Relaxed structures from a DFT study of Al on Sn's site next to Zn on Sn's site in SnO2 (P42/mnm)

They can include metastable forms, forms that only their symmetry keeps from distorting, and reference structures, such as a clean host or a free molecule. Many lattices were held, and may come from another functional. Learned potentials proposed many of the starting structures, and made any amorphous part.

A supercell with the defect (1 Al, 80 O, 38 Sn and 1 Zn atoms, charge -2, net moment 1 μB), relaxed in HSE06:
120
Lattice="9.5191 -4.7596 -6.4013 -4.7596 -9.5191 6.4013 -9.5191 4.7596 -6.4013" pbc="T T T"
O 0.92 -0.882 -11.305
Sn -0.003 -0.016 -9.681
O 1.43 -3.286 -9.614
O -1.47 -1.467 -9.614
O -3.272 1.459 -9.606
O -3.833 -5.687 -7.998
O -0.927 -3.843 -8.003
O 3.807 -3.814 -8.012
Sn -2.381 -2.367 -7.99
Sn 2.364 -2.374 -8.008
O -3.842 -0.903 -7.999
O 0.908 -0.927 -8.026
O -5.689 0.947 -8.009
Al -4.651 -9.427 -6.397
O -3.313 -8.106 -6.398
O -1.455 -6.242 -6.408
O 3.289 -6.212 -6.394
Sn -4.75 -4.751 -6.4
Sn -0.006 -4.772 -6.395
Sn 4.765 -4.759 -6.427
O -3.299 -3.292 -6.401
O 1.446 -3.3 -6.401
O 6.202 -3.277 -6.39
O -1.457 -1.456 -6.4
O -6.219 -1.446 -6.402
Sn -4.775 0.037 -6.395
Sn 0.001 -0.009 -6.397
O -8.035 1.426 -6.394
O -3.284 1.471 -6.408
O -5.623 -8.607 -4.904
O -0.904 -8.609 -4.8
O 3.831 -8.602 -4.792
Sn -7.078 -7.166 -4.814
Sn -2.397 -7.173 -4.816
Sn 7.108 -7.163 -4.807
Sn 2.376 -7.134 -4.797
O -3.85 -5.714 -4.821
O 0.919 -5.678 -4.783
O 5.707 -5.652 -4.808
O -5.707 -3.848 -4.815
O -0.922 -3.847 -4.815
O 3.834 -3.836 -4.809
Sn -7.141 -2.377 -4.805
Sn -2.379 -2.366 -4.757
Sn 2.371 -2.374 -4.798
O -8.615 -0.929 -4.809
O -3.849 -0.899 -4.82
O 0.937 -0.911 -4.787
O -5.683 0.945 -4.778
Sn -7.167 2.411 -4.811
O -3.332 -3.326 -3.272
O -1.473 -10.959 -3.206
Sn 0.015 -9.536 -3.196
Sn 4.763 -9.526 -3.197
O -3.295 -8.082 -3.201
O 1.472 -8.075 -3.2
O 6.21 -8.064 -3.182
O -6.184 -6.218 -3.209
O -1.463 -6.239 -3.215
O 3.321 -6.215 -3.206
Sn -9.505 -4.776 -3.204
Sn -4.727 -4.739 -3.21
Sn -0.037 -4.732 -3.179
Sn 4.765 -4.735 -3.203
O -8.065 -3.3 -3.2
O 1.455 -3.288 -3.196
O -10.984 -1.476 -3.192
O -6.228 -1.452 -3.207
O -1.453 -1.452 -3.228
Sn -9.53 -0.005 -3.206
Sn -4.731 -0.01 -3.183
O -3.272 1.46 -3.201
Sn -0.041 -0.051 -3.115
Zn -2.443 -2.431 -1.664
Sn 2.431 -11.953 -1.584
O 0.942 -10.466 -1.606
O -5.668 -8.61 -1.626
O -0.907 -8.607 -1.597
O 3.846 -8.588 -1.602
Sn -7.097 -7.133 -1.603
Sn -2.375 -7.145 -1.605
Sn 2.388 -7.135 -1.603
O -8.566 -5.681 -1.603
O -3.834 -5.694 -1.598
O 0.932 -5.71 -1.612
O -10.429 -3.853 -1.601
O -5.689 -3.847 -1.599
O -0.9 -3.849 -1.583
Sn -11.925 -2.424 -1.588
Sn -7.127 -2.381 -1.602
Sn 2.334 -2.341 -1.585
O -8.594 -0.921 -1.603
O -3.849 -0.883 -1.588
O 0.912 -0.881 -1.475
O -1.462 -10.973 -0.001
O 3.294 -10.943 -0.008
Sn 0.026 -9.547 -0.002
O -3.296 -8.079 -0.007
O 1.463 -8.068 -0.003
O -10.934 -6.239 0
O -6.183 -6.206 0.002
O -1.459 -6.245 0.013
Sn -9.504 -4.771 0
Sn -0.016 -4.76 -0.025
Sn -4.71 -4.721 0
O -8.063 -3.299 -0.001
O -3.292 -3.282 0.037
O -1.323 -1.322 0.082
O 0.945 -10.459 1.606
O -5.653 -8.587 1.613
O -0.911 -8.614 1.598
Sn -2.389 -7.171 1.61
Sn -7.104 -7.143 1.6
O -8.57 -5.685 1.603
O -3.831 -5.695 1.612
O -0.913 -3.819 1.591
O -1.457 -10.974 3.209
O -3.31 -8.094 3.21
O -6.196 -6.228 3.215
O -5.623 -8.614 4.927
